First-principles data

Task: estimate the r²SCAN+U result for Mg2MnO4 (P4122) (at 600 K).
Answer: frequency ω at which the normalized cumulative κ_L reaches 50% 92 cm⁻¹ and frequency ω at which the normalized cumulative κ_L reaches 90% 221 cm⁻¹

Task: estimate the r²SCAN+rVV10 result for ScSb3Te6 (R-3m) (at 300 K).
Answer: frequency ω at which the normalized cumulative κ_L reaches 50% 24 cm⁻¹ and frequency ω at which the normalized cumulative κ_L reaches 90% 69 cm⁻¹

Q: What does r²SCAN+U give for Fe2VP3O12 (C2/c) (at a temperature of 300 K)?
A: The frequency ω at which the normalized cumulative κ_L reaches 50% is 91 cm⁻¹ and the frequency ω at which the normalized cumulative κ_L reaches 90% is 301 cm⁻¹.

Task: estimate the r²SCAN+U result for Na3NiCO7P (P2_1/m) (at a temperature of 300 K).
Answer: frequency ω at which the normalized cumulative κ_L reaches 50% 65 cm⁻¹ and frequency ω at which the normalized cumulative κ_L reaches 90% 197 cm⁻¹

Q: What does r2SCAN give for VCrMn2Se6 (R3) (at a temperature of 600 K)?
A: The frequency ω at which the normalized cumulative κ_L reaches 50% is 53 cm⁻¹ and the frequency ω at which the normalized cumulative κ_L reaches 90% is 113 cm⁻¹.

Q: What does r2SCAN give for SnCr8Cu3S16 (R3m) (at a temperature of 600 K)?
A: The frequency ω at which the normalized cumulative κ_L reaches 50% is 54 cm⁻¹ and the frequency ω at which the normalized cumulative κ_L reaches 90% is 103 cm⁻¹.

Q: What does r2SCAN give for Sc2BaSi3O10 (P2_1/m) (at a temperature of 600 K)?
A: The frequency ω at which the normalized cumulative κ_L reaches 50% is 58 cm⁻¹ and the frequency ω at which the normalized cumulative κ_L reaches 90% is 365 cm⁻¹.

Q: What does r²SCAN+rVV10 give for RbGaS2 (C2/c) (at 300 K)?
A: The frequency ω at which the normalized cumulative κ_L reaches 50% is 30 cm⁻¹ and the frequency ω at which the normalized cumulative κ_L reaches 90% is 125 cm⁻¹.

Q: What does r²SCAN+rVV10 give for Ga2TeSeS (Cc) (at a temperature of 600 K)?
A: The frequency ω at which the normalized cumulative κ_L reaches 50% is 27 cm⁻¹ and the frequency ω at which the normalized cumulative κ_L reaches 90% is 82 cm⁻¹.

Task: estimate the r²SCAN+rVV10 result for InGeAsS (P3m1) (at a temperature of 300 K).
Answer: frequency ω at which the normalized cumulative κ_L reaches 50% 58 cm⁻¹ and frequency ω at which the normalized cumulative κ_L reaches 90% 106 cm⁻¹

Task: estimate the r²SCAN+rVV10 result for CuInGeSe4 (I-4) (at 300 K).
Answer: frequency ω at which the normalized cumulative κ_L reaches 50% 33 cm⁻¹ and frequency ω at which the normalized cumulative κ_L reaches 90% 57 cm⁻¹

Task: estimate the r2SCAN result for MgBiO3 (R3) (at a temperature of 300 K).
Answer: frequency ω at which the normalized cumulative κ_L reaches 50% 40 cm⁻¹ and frequency ω at which the normalized cumulative κ_L reaches 90% 147 cm⁻¹

Q: What does r2SCAN give for AlGaZnSe4 (I-4) (at a temperature of 600 K)?
A: The frequency ω at which the normalized cumulative κ_L reaches 50% is 39 cm⁻¹ and the frequency ω at which the normalized cumulative κ_L reaches 90% is 75 cm⁻¹.

Task: estimate the r2SCAN result for Li4Be3P3O12Br sodalite (at a temperature of 300 K).
Answer: frequency ω at which the normalized cumulative κ_L reaches 50% 55 cm⁻¹ and frequency ω at which the normalized cumulative κ_L reaches 90% 197 cm⁻¹

Task: estimate the r²SCAN+U result for BaMo2(P2O7)2 (C2/c) (at 600 K).
Answer: frequency ω at which the normalized cumulative κ_L reaches 50% 59 cm⁻¹ and frequency ω at which the normalized cumulative κ_L reaches 90% 275 cm⁻¹

Q: What does r2SCAN give for Sn2P2S6 (P2_1/c) (at a temperature of 300 K)?
A: The frequency ω at which the normalized cumulative κ_L reaches 50% is 26 cm⁻¹ and the frequency ω at which the normalized cumulative κ_L reaches 90% is 142 cm⁻¹.

Q: What does r2SCAN give for AgAsTeO6 (P-31c) (at a temperature of 300 K)?
A: The frequency ω at which the normalized cumulative κ_L reaches 50% is 126 cm⁻¹ and the frequency ω at which the normalized cumulative κ_L reaches 90% is 328 cm⁻¹.

Task: estimate the r²SCAN+U result for CrGaInF6 (C2) (at a temperature of 300 K).
Answer: frequency ω at which the normalized cumulative κ_L reaches 50% 39 cm⁻¹ and frequency ω at which the normalized cumulative κ_L reaches 90% 261 cm⁻¹

Task: estimate the r2SCAN result for La3BeSbS7 (P63) (at 300 K).
Answer: frequency ω at which the normalized cumulative κ_L reaches 50% 33 cm⁻¹ and frequency ω at which the normalized cumulative κ_L reaches 90% 93 cm⁻¹

Task: estimate the r²SCAN+rVV10 result for Cd3HgS4 (Pmn2_1) (at a temperature of 300 K).
Answer: frequency ω at which the normalized cumulative κ_L reaches 50% 30 cm⁻¹ and frequency ω at which the normalized cumulative κ_L reaches 90% 105 cm⁻¹

Q: What does r²SCAN+rVV10 give for InScS3 (Cmc2_1) (at a temperature of 300 K)?
A: The frequency ω at which the normalized cumulative κ_L reaches 50% is 42 cm⁻¹ and the frequency ω at which the normalized cumulative κ_L reaches 90% is 104 cm⁻¹.

Task: estimate the r2SCAN result for IrCa4O6 (R-3c) (at a temperature of 300 K).
Answer: frequency ω at which the normalized cumulative κ_L reaches 50% 75 cm⁻¹ and frequency ω at which the normalized cumulative κ_L reaches 90% 213 cm⁻¹

Task: estimate the r2SCAN result for LaRbO2 (R-3m) (at a temperature of 600 K).
Answer: frequency ω at which the normalized cumulative κ_L reaches 50% 78 cm⁻¹ and frequency ω at which the normalized cumulative κ_L reaches 90% 174 cm⁻¹

Task: estimate the r²SCAN+rVV10 result for ZnBa2As2 (Ibam) (at a temperature of 300 K).
Answer: frequency ω at which the normalized cumulative κ_L reaches 50% 34 cm⁻¹ and frequency ω at which the normalized cumulative κ_L reaches 90% 92 cm⁻¹